{"compound": "MnZnS2", "space_group": "P-3m1, No. 164", "method": "DFT (PBEsol)", "remark": "not the ground state", "lowest optical phonon at the zone centre (negative if imaginary) [cm⁻¹]": 82.53}
{"compound": "KLaTi2O6", "space_group": "P4/mmm, No. 123", "method": "DFT (PBEsol)", "remark": "doubtful", "lowest optical phonon at the zone centre (negative if imaginary) [cm⁻¹]": 24.34}
{"compound": "Sr3PCl3", "space_group": "Pm-3m, No. 221", "method": "DFT (PBEsol)", "lowest optical phonon at the zone centre (negative if imaginary) [cm⁻¹]": 59.29, "mean electronic relative permittivity": 4.442, "long-wavelength refractive index (mean over directions)": 2.108, "birefringence (extraordinary less ordinary index)": 0.000}
{"compound": "ordered Sc0.5In0.5N", "space_group": "R-3m, No. 166", "method": "MACE-MPA-0+D3(BJ) (machine-learned potential)", "lowest optical phonon at the zone centre (negative if imaginary) [cm⁻¹]": 111.1}
{"compound": "ordered Nb0.5Ta0.5C", "space_group": "P4/mmm, No. 123", "system": "on the lattice of VTaC2", "method": "PET-OMat-S (machine-learned potential)", "lowest optical phonon at the zone centre (negative if imaginary) [cm⁻¹]": 179.0}
{"compound": "BaFe2ZrO6", "space_group": "R3, No. 146", "method": "PET-OMat-S (machine-learned potential)", "lowest optical phonon at the zone centre (negative if imaginary) [cm⁻¹]": 121.8}
{"compound": "ordered PtNiGe0.5Si1.5", "space_group": "Pm, No. 6", "method": "PET-OMat-S (machine-learned potential)", "lowest optical phonon at the zone centre (negative if imaginary) [cm⁻¹]": 82.68}
{"compound": "Ga3AlAs2Bi2", "space_group": "Cm", "system": "on the lattice of Ga3AlAs2Sb2", "method": "SevenNet-0 (machine-learned potential)", "lowest optical phonon at the zone centre (negative if imaginary) [cm⁻¹]": 38.14}
{"compound": "ordered MgSn0.5Ge0.5O3", "space_group": "R3, No. 146", "method": "MACE-MPA-0+D3(BJ) (machine-learned potential)", "lowest optical phonon at the zone centre (negative if imaginary) [cm⁻¹]": 199.4}
{"compound": "ordered In0.75Ga0.25Se0.75S0.25", "space_group": "P3m1, No. 156", "method": "PET-OMAD-S+D3(BJ) (machine-learned potential)", "lowest optical phonon at the zone centre (negative if imaginary) [cm⁻¹]": 23.75}
{"compound": "Mg2PCl", "space_group": "P-6m2, No. 187", "method": "DFT (r2SCAN)", "lowest optical phonon at the zone centre (negative if imaginary) [cm⁻¹]": 120.7}
{"compound": "ordered W0.25Mo0.75N", "space_group": "P-6m2, No. 187", "method": "PET-OMat-S (machine-learned potential)", "lowest optical phonon at the zone centre (negative if imaginary) [cm⁻¹]": 58.04}